{"compound": "tetragonal rutile stannic oxide", "system": "Cu_Sn, charge -1, 2 unpaired electrons, no free-carrier scattering, averaged over directions", "method": "PBEsol (partly with r2SCAN force constants) + T-matrix and Boltzmann transport", "remark": "the same calculation in r2SCAN missed its lab check on dopants that give free carriers; the defect's scattering is probably a little low; leaves out scattering by the defect's spin or reorientation", "kL (300 K, defect conc. 1e17 cm⁻³) [W/m-K]": 38.4, "lattice component of the thermal conductivity at 300 K with 1 × 10¹⁸ defects per cm³ [W/m-K]": 38.3, "κ_lat(300 K) at a defect concentration of 1×10¹⁹ cm⁻³ [W/m-K]": 37.6, "lattice thermal conductivity at 300 K for a defect concentration of 1 × 10²⁰ cm⁻³ [W/m-K]": 32.5, "κph (T = 300 K, n_def = 1 × 10²¹ cm⁻³) [W/m-K]": 18.6}
{"compound": "GaN(0001) surface with 3/4 of the topmost Ga atoms terminated by OH and the remaining 1/4 by H2O", "system": "Cl atom (bonded to Ga of the surface; accepting an H bond from O) of reacted SiMe3Cl (split into C3H10OSi (with OH from the slab, with no bond to the surface) and Cl (on Ga)), coverage 0.95 per nm²", "method": "PBEsol ΔSCF on r2SCAN+rVV10 geometries", "remark": "its lab check passed, but had no case like this; the slab has an unscreened polarization field; the surface is metastable, as it has a lower form; the slab's own field lowers the top's lines by roughly 0.2 eV against the substrate's; other products may be lower", "Cl 2p3/2 BE (vs. E_vac of the adsorbate-free surface, one-point calibration to experiment) [eV]": 203.50}
{"compound": "OH adsorbed on CsCl-type RuSi(110), Ru/Si termination, Si precoverage 14.4 nm⁻²", "system": "0.97 nm² cell", "method": "r2SCAN+rVV10//rev-vdW-DF2", "remark": "the same calculation in rev-vdW-DF2 missed its lab check on clean surfaces; the surface itself rearranges; an adsorbed state may be short-lived", "E_form using H2O gas and H2 gas as references [eV]": -1.02, "change in adsorbate binding energy from the clean surface (positive = weakened, negative = strengthened) [eV]": -0.61}
{"compound": "a-SiOC (9 at.% C, H-free, Si42C10O64 supercell)", "system": "reaction Si-O + HBr → Si-Br + H-O of one molecule with one Si-O bond, at one 1.63 Å bond picked as typical, with the attacked Si bonded to 4 O, and the leaving O to 2 Si at an angle of 134° to the bond", "method": "r2SCAN on r2SCAN+rVV10 geometries", "remark": "barely checked against measurements; the glass is a bond-switching model; probably about 0.2 eV too low, to judge by coupled cluster on molecules; the attacked bond doesn't fully break", "transition state energy ETS (referenced to the free gas and pristine glass) [eV]": 2.27, "barrier height from the molecule's lowest-energy configuration adjacent to the bond [eV]": 2.33}